- the third transition state in the aqueous cleavage of the Si-O bond of SiF3-OB(OH)2 (a cluster model of borosilicate glass) by acid hydrolysis with H3O⁺, 3 further explicit waters, etchant at 1 mol/L, associative path; at this point: H transfer: B3LYP-D4/C-PCM magnitude of the imaginary frequency 577 cm-1
- the transition state of the gas-phase ligand exchange Mo(N(CH3)2)4 + AlH3 → MoH(N(CH3)2)3 + AlH2(N(CH3)2), singlet path, step 1 of 2: ωB97X-D3(BJ) magnitude of the imaginary frequency 102 cm-1, total Hirshfeld charge on the first reactant's atoms 0.10 e
- the transition state of the gas-phase silylation Ti(CH3)Cl3 + SiH2Cl2 → Ti(SiHCl2)(CH3)Cl2 + HCl, singlet path: ωB97X-D3(BJ) magnitude of the imaginary frequency 426 cm-1, Ti-H distance (additional bond between the two reactants) 2.00 Å, Ti-H Mayer bond order (additional bond between the two reactants) 0.16, C-Si distance (additional bond between the two reactants) 2.57 Å, C-Si Mayer bond order (additional bond between the two reactants) 0.18, total Hirshfeld charge on the first reactant's atoms -0.01 e
- gas-phase insertion TS for AlF₃ + GeH₂ → Al(GeH₂F)F₂, step 2 of 2 on the singlet surface: ωB97X-D3(BJ) magnitude of the imaginary frequency 151 cm-1, total Hirshfeld charge on the first reactant's atoms -0.20 e
- the transition state of the gas-phase ligand exchange WCl6 + GeH4 → WHCl5 + GeH3Cl, singlet path: ωB97X-D3(BJ) magnitude of the imaginary frequency 127 cm-1, W-Ge distance (additional bond between the two reactants) 3.24 Å, W-Ge Mayer bond order (additional bond between the two reactants) 0.17, total Hirshfeld charge on the first reactant's atoms -0.19 e
- transition state of the gas-phase ligand exchange Ni(dmap)2 + Si2H6 → NiH(dmap) + CH3N(CH3)CH2CH(CH3)OSiH2SiH3, triplet path, step 1 of 2; dmap: 1-dimethylamino-2-propoxide: ωB97X-D3(BJ) magnitude of the imaginary frequency 111 cm-1, Ni-Si distance (additional bond between the two reactants) 2.99 Å, Ni-Si Mayer bond order (additional bond between the two reactants) 0.14, total Hirshfeld charge on the first reactant's atoms 0.13 e, net spin population on the first reactant's atoms 1.97
- transition state for gas-phase oxidative addition of H₂S to PtCl₂(CO) to give PtH(SH)Cl₂(CO), on the singlet potential energy surface: ωB97X-D3(BJ) magnitude of the imaginary frequency 514 cm-1, C-S distance (additional bond between the two reactants) 4.25 Å, C-S Mayer bond order (additional bond between the two reactants) 0.14, total Hirshfeld charge on the first reactant's atoms 0.00 e
- gas-phase protonolysis TS for In(CH₃)₂F + HF → In(CH₃)F₂ + CH₄, on the singlet potential energy surface: ωB97X-D3(BJ) magnitude of the imaginary frequency 1062 cm-1, total Hirshfeld charge on the first reactant's atoms 0.15 e